a Si dangling bond (backed by three O) near the interface of SiO2 on the polar faces of 4H-SiC, 4.6 Å into the amorphous SiO2 from interface 1, the Si face, (0001), of 4H-SiC against SiO2, total charge 0, reaction: Si• + H2S → Si-SH + H / HSE (remark: one path at one site in one model; an end point may not be fully relaxed; the path dips below its start; not checked against measurements) / forward energy barrier: 0.36 eV / energy change of the reaction (products minus reactants): 0.28 eV
rutile tin dioxide, Ni_{Sn} center, charge -2, spin 1, about D2h symmetry, nucleus: O with 2 Sn at 1.99 to 2.01 Å and 1 Ni at 2.09 Å, 2.09 Å from the atom with the most spin, mean of 4 alike / HSE / ¹⁷O hyperfine coupling (Axx + Ayy + Azz)/3: -22.4 MHz / ¹⁷O dipolar hyperfine coupling T (A∥ = a_iso + 2T): -3.62 MHz / oxygen-17 quadrupole coupling constant (QCC): 6.18 MHz / ηQ: 0.78 / Voronoi atomic spin population ρ: 0.034 electrons / s-orbital spin population in the atom's PAW sphere: 0.005 electrons